Calculated properties

DFT-HSE06 predicts that scheelite SrWO₄ has a magnetization M of 0.00 Bohr magnetons per atom.

DFT-HSE06 predicts that O4 Rh1 Sb1 (space group #109) has a theoretical direct gap Eg^dir of 2.15 eV.

r2SCAN+D4 gives B1 F1 O1 (space group #31) an exfoliation energy per unit area of 12.8 meV Å⁻².

DFT-r2SCAN gives La1 Nb4 O6 (space group #123) a crystal density of 7.20 g/cm^3, an atomisation energy per atom of 6.89 eV per atom and a DOS at EF of 0.38 per eV per atom.